Simulation summary

Compound; Space group; Case; Theory; Remark; Result; measured
Sr2ZrSnO6; C2/m; -; DFT-PBEsol; -; volume 13.5 Å³ per atom; -
Mn2IrPt (001); C2/m; film thickness 4.3 Å; DFT (LDA); "not the ground state; doubtful: it includes the strain energy of another functional's geometry"; surface energy 2.64 J/m²; -
Te; Pm-3m; -; WC; -; bulk modulus 59 GPa; Te (trigonal, P3121): bulk modulus 22 GPa
W2Mo2S7Te; P3m1; Sb substitutional on W (next to 6 S), on 1 of 6 sublattice sites; LAK; doubtful; "net spin moment of the cell 0.076 μB; largest spin moment on one atom 0.034 μB"; -